First-principles data

Compound  Space group  Case  Method  Remark  Result
PdAu  R-3m  +2.4% uniaxial strain along [1-100]  PET-OMAD-S (machine-learned potential)  -  volume 15.8 A^3/atom
SrMnO3  C2221  -  HSE03  not the ground state  net spin moment 0.60 μ_B/atom
ordered Ga0.5Al0.5As  P3m1  -  GGA-PBE  -  volume 24.0 A^3/atom
ordered In0.6Al0.4As0.6Sb0.4  R3m  -  GGA-PBE  -  a 4.380 Å; c-axis lattice parameter 53.80 Å; crystallographic density D_x 4.830 g/cm3; average nearest-neighbor distance 2.635 Å
Ba2GaFeO4F2  I4/mmm  -  GGA-PBE  -  DOS within ~0.2 eV of E_F 0.401 states/eV per atom; spin polarization near E_F -64.95 %; maximum site-projected spin moment 3.541 μ_B
NaLaTi2O6  Imm2  -  GGA-PBE  -  volume 11.8 A^3/atom
SnSi2CGe2  P3m1  at 2 GPa  r²SCAN  -  DOS within ~0.2 eV of E_F 0.253 states/eV per atom
Pb3ZnSe4  R-3m  -  GGA-PBE  -  formation energy -0.49 eV atom⁻¹
β-tin Ge  I41/amd  -  revTPSS  -  calculated band gap 0.00 eV
MgSnAs2  R3m  +3% uniaxial strain along [0001]  GGA-PBE  -  volume 29.2 A^3/atom
ordered MgS0.25Se0.75  Pm  under uniaxial strain of -1.2% in the [001] direction  GGA-PBEsol  -  a 6.710 Å; lattice constant b 4.191 Å; c-axis lattice parameter 7.140 Å; crystallographic density D_x 3.028 g/cm3; average nearest-neighbor distance 2.506 Å; d_min(Se–first shell) 2.548 Å
Ga3As3N8  Pm  -  GGA-PBE  -  crystallographic density D_x 4.971 g/cm3; average nearest-neighbor distance 1.844 Å; a 7.979 Å; lattice constant b 3.103 Å; c-axis lattice parameter 8.185 Å; lattice angle β of the conventional cell 115.8 degrees
ZrHfSiO6  P2  -  GGA-PBEsol  -  m_e* 0.61 m₀
Na4NCl  P-6m2  -  PBE0  -  calculated band gap 0.53 eV
AgPd  P3m1  under biaxial strain of -1.2% in the (11-20) plane  AM05  -  calculated band gap 0.00 eV
InGa2P3  Cmc21  under uniaxial strain of +2% in the [100] direction  PW91  -  m_e* 0.07 m₀